Calculated properties

r2SCAN predicts that TlYbZnCl7 in P-1 has a density of 4.23 g/cm³, an energy above competing phases of 35 meV/atom, a cohesive energy of 3.08 eV/atom and a states at Fermi level of 0.42 per eV per atom.
r²SCAN+rVV10 gives AuCrSnTe5 in P2/m a formation energy of -0.24 eV per atom.
r2SCAN predicts that α-magnesium sesquicarbide has a density of 2.24 g/cm³ and a cohesive energy of 5.19 eV/atom. Experiment gives it a density of 2.21 g/cm³ (X-ray density).
r2SCAN gives TaW2N5 in P3m1 a density of 13.02 g/cm³ and a cohesive energy of 6.52 eV/atom.